Computed values

ZrPtSi (P63mc)
functional: HSE12s
calculated bandgap: 0.00 eV

Ti$_2$TaMo$_2$ (#166), (0001) facet, 9.2 Å thick film
functional: SCAN+rVV10
workfunction: 3.79 eV

TiSn2PtS8 (P2/m), neutral H interstitial, 24-atom cell
functional: r2SCAN+D3(BJ)
largest displacement of a host atom: 0.215 angstrom

half-Heusler NiMnSb (F-43m), (110) surface, 6.2 Å film
functional: MACE-MPA-0 (machine-learned potential)
surface energy: 1.11 J/m2

CdZn3STe3 (Pm), neutral Cd vacancy (next to 1 S and 3 Te), 32-atom cell, from the pure elements
functional: r2SCAN+D3(BJ)
defect formation enthalpy ΔH$_f$: 2.59 eV

Hg$_2$TeO$_4$ (#13)
functional: LDA
remark: doubtful: it includes the strain energy of another functional's geometry
E$_f$: -0.78 eV per atom

Sc$_4$CuC$_2$Sb (#187), neutral $\mathrm{V_{Sc}}$ (site 2 of 2), supercell of 32 atoms
functional: r²SCAN
mean outward displacement of first-shell atoms from the defect site: 0.097 angstrom
largest displacement of a host atom: 0.574 angstrom

Sc$_2$TiVO$_6$ (#146), $\mathrm{Hf_{Sc}}$ (site 2 of 2), doped with 12.5% hafnium
functional: r²SCAN
remark: not the ground state
calculated largest energy gap near the Fermi level: 0.514 eV
calculated HOMO-LUMO gap: 0.000 eV

ordered Si$_{3.5}$Ge$_{2.5}$C (#5), $\mathrm{Ga_{Si}}$ (site 2 of 4), doped with 14.3% gallium
functional: PBEsol
calculated HOMO-LUMO gap: 0.000 eV

Ta2Ni4AlGe5 (I4/mmm)
functional: optB88-vdW
electronic density of states near the Fermi level (within about 0.4 eV): 0.472 states/eV per atom

Ba$_2$ThAg$_2$Se$_5$ (#12), (100) facet, 19.0 Å thick film
functional: r2SCAN+D3(BJ)
calculated bandgap: 1.30 eV

Cd$_4$MgZn$_3$O$_8$ (#1)
functional: r²SCAN
electron effective mass m*: 0.14 m_0

Na$_4$AgI$_5$ (#166), (11-20) facet, 6.7 Å thick film
functional: LDA
calculated minimum vertical band gap: 2.216 eV

Sc$_3$Ga$_3$Al$_2$N$_8$ (#35), neutral $\mathrm{V_{Ga}}$ (site 2 of 2), supercell of 32 atoms
functional: r²SCAN
largest on-site spin moment: 0.679 Bohr magnetons

litharge (PbO), $\mathrm{Mn_{Pb}}$, 1/16 substitution
functional: LC-ωPBE
remark: doubtful: the run may have ended in a false, metastable or unconverged electronic or spin state
calculated largest energy gap near the Fermi level: 5.347 eV
calculated HOMO-LUMO gap: 5.347 eV
total magnetization of the cell: 3 Bohr magnetons
largest on-site spin moment: 2.719 Bohr magnetons
measured: undoped PbO (litharge (α, tetragonal), P4/nmm): band gap = 1.9 eV

CrPd$_6$Zn (#47), $\mathrm{Hg_{Zn}}$, 1/4 substitution
functional: PBEsol
substitution energy: 0.70 eV